Computed values

At the LDA level, Hf2ZrS2Se2Te2 in C2/m shows a DOS near E_F (about ±0.4 eV) of 0.210 states/eV per atom.
According to PBEsol, MnP-type platinum monogermanide in Pnma has a DOS near E_F (about ±0.4 eV) of 0.275 states/eV per atom.
According to HSE12, Fe3GaZn2 in P6/mmm (remark: not the ground state) has a DOS near E_F (about ±0.4 eV) of 0.355 states/eV per atom and a maximum site-projected spin moment of 3.002 Bohr magnetons.
At the r²SCAN level, ScMnRuSi2 in I-4m2 shows a DOS near E_F (about ±0.4 eV) of 0.367 states/eV per atom, a degree of spin polarisation around E_F of 14.90 %, an ω_max(Γ) of the simulation cell of 480.3 cm^-1, a maximum site-projected spin moment of 3.054 Bohr magnetons and a formation energy referenced to the I4/mmm phases of ScMn2Si2 and ScRu2Si2 of -37.52 meV/atom.
At the r²SCAN level, La4Ni4As2SbP in Imm2 shows a DOS near E_F (about ±0.4 eV) of 0.492 states/eV per atom and an ω_max(Γ) of the simulation cell of 326.8 cm^-1.
According to MS-B86bl, Ti2Mo2S5Te3 in P3m1 has a DOS near E_F (about ±0.4 eV) of 0.419 states/eV per atom.
According to r²SCAN, Bi2AsSe in C2/m has a DOS near E_F (about ±0.4 eV) of 0.478 states/eV per atom.
At the HISS level, ZrNbMoN3 in P6_322 shows a DOS near E_F (about ±0.4 eV) of 0.214 states/eV per atom.